Computed values

Q: What does PET-OMAD-S (machine-learned potential) give for In₄NAs₂Bi (R3m)?
A: The ΔH_f is 0.12 eV/atom.

Task: estimate the MACE-MPA-0 (machine-learned potential) result for MoNb₄Ta (Cmmm).
Answer: ΔH_f -0.04 eV/atom

Task: estimate the MS2 result for rock-salt HfC (Fm-3m).
Answer: ΔH_f -0.98 eV/atom
When it is measured, the formation enthalpy is -1.193 eV/atom (B1, 298 K).

Q: What does PBEsol give for Zn2Ga (P-3m1)?
A: The ΔH_f is 0.03 eV/atom.

Q: What does AM05 give for Mg2Zn4Se4STe (P1) (remark: doubtful: it includes the strain energy of another functional's geometry)?
A: The ΔH_f is -0.80 eV/atom.

Q: What does r2SCAN+D4 give for CdCu₂O₄ (I4₁/amd)?
A: The ΔH_f is -0.81 eV/atom.

Q: What does HSE06 give for VPd5Zn (P4/mmm)?
A: The ΔH_f is -0.34 eV/atom.

Q: What does PET-MAD-S 1.6 (machine-learned potential) give for Pb2ZnSnS4 (Pmm2)?
A: The ΔH_f is -0.57 eV/atom.

Q: What does HSE06 give for ZrAg₂CdS₄ (I-4)?
A: The ΔH_f is -0.85 eV/atom.

Q: What does r²SCAN give for Mg3HfZr2Ir3In3 (Imm2)?
A: The ΔH_f is -0.56 eV/atom.

Q: What does LDA give for Pd3FeZn2 (P4/mmm)?
A: The ΔH_f is -0.36 eV/atom.

Q: What does HSE06 give for NiPt₂Si₆ (P-3m1)?
A: The ΔH_f is -0.43 eV/atom.

Q: What does PBEsol+D3(BJ) give for KRbCs₂F₄ (P2/m)?
A: The ΔH_f is -2.94 eV/atom.

Q: What does r²SCAN give for Re₂VNb (Fm-3m)?
A: The ΔH_f is -0.34 eV/atom.

Task: estimate the MS0 result for Ca3W2As6 (I4/mmm) (remark: doubtful: it includes the strain energy of another functional's geometry).
Answer: ΔH_f -0.40 eV/atom

Q: What does PBEsol give for Al₂ScRhS₆ (R-3)?
A: The ΔH_f is -1.11 eV/atom.